Calculated properties

## otherwise uncovered (10-10) surface of InN, reaction OH* + H* → O* + H2(g) (elimination from an adsorbed fragment; the group's H leaves with the other site's H) at two bonded surface atoms (In-OH and N-H), cell cross-section 1.61 nm² parallel to the surface
RPBE//r²SCAN+rVV10 results
remark: not checked against measurements; the surface rearranged as it relaxed
overall reaction energy to separated products, best site found: 4.02 eV